DFT results

hydroxylated monoclinic HfO2 (-111) slab, 2.3 terminal OH and 2.3 bridging OH per nm², 1.5 OH per nm² replaced by F, 1.31 nm² cell; r2SCAN+rVV10; no. of broken back bonds (whole cell): 0.0
S-adsorbed Cu(111) (θ = 4.6 S/nm², initially adsorbate-free surface), 0.66 nm² cell; r2SCAN+rVV10; no. of broken back bonds (whole cell): 0.0
F-adsorbed Al(100) (θ = 0.8 F/nm², initially adsorbate-free surface), 1.27 nm² cell; r2SCAN+rVV10; no. of broken back bonds (whole cell): 0.0
hydroxylated low-quartz SiO2(0001) with 9.7 × 10^14 cm⁻² geminal silanols, after adsorbing 4.2 × 10^14 cm⁻² HF, 1.44 nm² cell; r2SCAN+rVV10 (remark: a rebuilt layer, which a real surface needn't reach); no. of broken back bonds (whole cell): 1